DFT results

- cubic gallium monoarsenide, neutral Vac$_\text{Ga}$ defect, 54-atom supercell, As-rich conditions: MACE-MPA-0 (machine-learned potential) formation enthalpy 1.34 eV
- BC8 germanium (110) surface, 9.8 Å thick hydrogen-passivated film: optB86b-vdW EA 4.36 eV